Calculated properties

Crystal  Space group  Functional  Modulus of rigidity [GPa]  Tensile modulus [GPa]
Ta₂Si₂C₅  P3̄m1, #164  r2SCAN meta-GGA  155  388
Mg₂Ta₂C₃  R3̄m, #166  DFT-LDA  70  181
MgGa₂GeN₄  Pmn2₁, #31  r2SCAN meta-GGA  102  257
KAlTe₂  I4/mcm, #140  r2SCAN+rVV10  16  39